| compound | case | method | remark | result |
|---|---|---|---|---|
| gas-phase reaction MoMe6 → MoMe5 + Me | - | CCSD(T)//PBE0-D3(BJ) | - | DH_298 (bond dissociation enthalpy) 113.7 kJ/mol |
| the gas-phase reaction MnF2 → MnF + F | - | CCSD(T)//PBE0-D3(BJ) | - | DH_298 (bond dissociation enthalpy) 538.4 kJ/mol |
| gas-phase reaction GeF(OH)3 → Ge(OH)3 + F | - | ωB97M-V//PBE0-D3(BJ) | - | DH_298 (bond dissociation enthalpy) 530.0 kJ/mol; ΔG (298 K, 1 bar) 490 kJ/mol; ΔG (500 K, 1 bar) 462 kJ/mol; ΔG (700 K, 1 bar) 434 kJ/mol |
| the gas-phase reaction TaCl5(AsH3) → TaCl5 + AsH3 | - | CCSD(T)//PBE0-D3(BJ) | not checked against measurements | DH_298 (bond dissociation enthalpy) 46.4 kJ/mol |
| gas-phase reaction ZnMe(nBu) → ZnMe + nBu | - | r2SCAN-D4//PBE0-D3(BJ) | the same calculation in ωB97M-V missed its lab check | DH_298 (bond dissociation enthalpy) 263.3 kJ/mol |
| gas-phase reaction SbH2Et → SbH2 + Et | - | r2SCAN-D4//PBE0-D3(BJ) | - | DH_298 (bond dissociation enthalpy) 201.9 kJ/mol |
| gas-phase reaction AsH2(OiPr) → AsH2 + OiPr | - | r2SCAN-D4//PBE0-D3(BJ) | not checked against measurements | DH_298 (bond dissociation enthalpy) 258.9 kJ/mol |
| gas-phase reaction RuO2 → RuO + O | - | r2SCAN-D4//PBE0-D3(BJ) | not checked against measurements; spin-orbit coupling is treated only roughly | DH_298 (bond dissociation enthalpy) 517.9 kJ/mol |
| gas-phase reaction PdCp(allyl) → Pd(allyl) + Cp | - | ωB97M-V//PBE0-D3(BJ) | not checked against measurements; unsure, as CCSD(T) disagrees | DH_298 (bond dissociation enthalpy) 303.3 kJ/mol; ΔG (298 K, 1 bar) 241 kJ/mol; ΔG (500 K, 1 bar) 198 kJ/mol; ΔG (700 K, 1 bar) 156 kJ/mol |
| gas-phase reaction GeCl4(CO) → GeCl4 + CO | - | ωB97M-V//PBE0-D3(BJ) | not checked against measurements; a ligand is only loosely held | DH_298 (bond dissociation enthalpy) 2.4 kJ/mol; ΔG (298 K, 1 bar) -22 kJ/mol; ΔG (500 K, 1 bar) -42 kJ/mol; ΔG (700 K, 1 bar) -63 kJ/mol |
| gas-phase reaction GeF4(NCMe) → GeF4 + MeCN | NCMe: acetonitrile | ωB97M(2)//PBE0-D3(BJ) | not checked against measurements | DH_298 (bond dissociation enthalpy) 26.0 kJ/mol |
| gas-phase reaction GaHCl2 → GaCl2 + H | - | ωB97M-V//PBE0-D3(BJ) | not checked against measurements | DH_298 (bond dissociation enthalpy) 324.3 kJ/mol; ΔG (298 K, 1 bar) 289 kJ/mol; ΔG (500 K, 1 bar) 265 kJ/mol; ΔG (700 K, 1 bar) 241 kJ/mol |